Computed values

formula & symmetry & case & method & calculated minimum direct energy gap [eV] \\
\hline
Li$_{2}$MgTiO$_{4}$ (100) & I$\bar{4}$m2 & 10.1 Å film & HSEsol & 3.633 \\
Bi$_{2}$S$_{2}$Se & Immm & - & HSE06 & 1.467 \\
Al$_{2}$BP$_{3}$ (100) & Imm2 & 7.2 Å film & HSE06 & 1.587 \\
KAuTe$_{2}$ (100) & P4/mbm & 8.0 Å film & LDA & 1.031 \\
K$_{2}$Sn$_{3}$Te$_{5}$ (010) & C2/m & 9.0 Å film & PBEsol+D3(BJ) & 0.301 \\
CaFAt & P4/nmm & ultrathin sheet, 2 layers & HSEsol & 4.176 \\
cubic CaZrF$_{6}$ (001) & Fm$\bar{3}$m & 12.8 Å film & HSE06 & 8.880 \\
BaSrAgBi & F-43m & (110) surface, 11.5 Å film & HSE06 & 0.511 \\